First-principles data

Q: What does GGA-PBEsol give for AuLiCuPSe4 (I-4, tetragonal) (remark: doubtful: the cell and its end members may not have kept one structure)?
A: The energy of mixing from AuCu2PSe4 and AuLi2PSe4 in the I-42m structure is -0.420 meV/atom.